| compound | space group | theory | volume [Å³ per atom] |
|---|---|---|---|
| Na2NiO3 | C2/m | MACE-MPA-0+D3(BJ) (machine-learned potential) | 10.2 |